1. Bi2CuO4 (P4/ncc): DFT (r2SCAN) bismuth phonon band centre 107 cm-1, copper phonon band centre 222 cm-1, oxygen phonon band centre 388 cm-1
2. MnV2TeO7 (P-1): r2SCAN+U manganese phonon band centre 193 cm-1, vanadium phonon band centre 352 cm-1, tellurium phonon band centre 179 cm-1, oxygen phonon band centre 438 cm-1
3. alpha-Y2NCl3: DFT (r2SCAN) yttrium phonon band centre 165 cm-1, nitrogen phonon band centre 489 cm-1, chlorine phonon band centre 164 cm-1
4. monoclinic EuCdB5O10 (P21/c, monoclinic): DFT (r2SCAN) europium phonon band centre 123 cm-1, cadmium phonon band centre 137 cm-1, boron phonon band centre 867 cm-1, oxygen phonon band centre 565 cm-1
5. tetragonal CaAg2V4O12 (P4/nbm, tetragonal): DFT (r2SCAN) silver phonon band centre 87 cm-1, calcium phonon band centre 195 cm-1, vanadium phonon band centre 395 cm-1, oxygen phonon band centre 422 cm-1
6. orthorhombic CdBeSe2 (Pna21, orthorhombic): DFT (r2SCAN) cadmium phonon band centre 102 cm-1, beryllium phonon band centre 441 cm-1, selenium phonon band centre 157 cm-1
7. tetragonal Cs3Ta(O2)4 (I-42m, tetragonal): DFT (r2SCAN) cesium phonon band centre 62 cm-1, tantalum phonon band centre 186 cm-1, oxygen phonon band centre 403 cm-1
8. cubic GeAs4Se8 (F-43m, cubic): r2SCAN+rVV10 germanium phonon band centre 186 cm-1, arsenic phonon band centre 130 cm-1, selenium phonon band centre 129 cm-1
9. monoclinic Ca2RuO4 (P21/c, monoclinic): DFT (r2SCAN) calcium phonon band centre 205 cm-1, ruthenium phonon band centre 252 cm-1, oxygen phonon band centre 391 cm-1
10. CuMnTeS (R3m): DFT (r2SCAN) copper phonon band centre 138 cm-1, manganese phonon band centre 156 cm-1, tellurium phonon band centre 107 cm-1, sulfur phonon band centre 244 cm-1
11. trigonal BiScIrO6 (P-31c, trigonal): DFT (r2SCAN) bismuth phonon band centre 83 cm-1, scandium phonon band centre 259 cm-1, iridium phonon band centre 192 cm-1, oxygen phonon band centre 411 cm-1
12. LiCu2SbS4 (I-42m): DFT (r2SCAN) lithium phonon band centre 328 cm-1, copper phonon band centre 111 cm-1, antimony phonon band centre 148 cm-1, sulfur phonon band centre 242 cm-1
13. olivine-type CaYGaO4: DFT (r2SCAN) calcium phonon band centre 241 cm-1, yttrium phonon band centre 184 cm-1, gallium phonon band centre 250 cm-1, oxygen phonon band centre 422 cm-1
14. orthorhombic Ag2SnTe3 (Cmc21, orthorhombic): r2SCAN+rVV10 silver phonon band centre 78 cm-1, tin phonon band centre 125 cm-1, tellurium phonon band centre 104 cm-1
15. rhombohedral MnTi(SO4)3 (R3c, rhombohedral): r2SCAN+U manganese phonon band centre 185 cm-1, titanium phonon band centre 321 cm-1, sulfur phonon band centre 684 cm-1, oxygen phonon band centre 508 cm-1
16. trigonal AgIrAsO6 (P-31c, trigonal): DFT (r2SCAN) ⟨ω_ph⟩ 366 cm-1, Debye temperature from the first moment of the phonon density of states 701 K, width of the widest forbidden frequency range between phonon bands 55 cm-1, zero-point energy (ZPE) 68.0 meV atom⁻¹, specific heat c_v at 298 K 0.358 J g⁻¹ K⁻¹